Calculated properties

We ran MACE-MPA-0+D3(BJ) (machine-learned potential) on HfSSe (space group P2/m, #10) ((100) biaxial strain, ε = -3%) (remark: without LO-TO splitting) and found that its ω$_{max}$(Γ) is 319 cm^-1.